First-principles data

transition-state theory on r²SCAN+rVV10 (no better than guessing on published processes) gives the initial uptake of HfCl4 after the inhibitor bis(dimethylamino)dimethylsilane (100 Pa; a layer with a one-molecule gap in each cell wherever it stays) on clean Mo(110) surface versus an a-SiO2 surface with 4.1 OH groups per nm² (precursor at 10 Pa) (remark: this method missed its lab check on sticking probabilities; first steps on ideal surfaces, not a film's selectivity; one patch of a glass that a learned potential made; the slab has a lower form; this approach missed its lab check on selectivity; uptake on Mo(110) may be too high; uptake on SiO2 may be too high) a log10[uptake rate on Mo(110) / uptake rate on SiO2] at 150 °C of 0.1, a log10[uptake rate on Mo(110) / uptake rate on SiO2] at 250 °C of 0.5 and a log10[uptake rate on Mo(110) / uptake rate on SiO2] at 350 °C of 1.1.